We ran r2SCAN on an In atom (bonded to 5 O; 2.88 Å from the defect) at an O vacancy (charge +2; the missing O was bonded to 3 In; nearest metals In at 2.4 Å, In at 2.6 Å, In at 2.9 Å, Zn at 3.1 Å and In at 4.0 Å) in amorphous InGaZnO₄ with a low mass density of 4.75 g cm⁻³ (remark: such values missed their lab check, which had only other elements; a learned potential made the glass) and found that its ¹¹⁵In quadrupole coupling C_Q (eQV_zz/h) is 412 MHz and its asymmetry parameter of the nuclear quadrupole interaction is 0.16.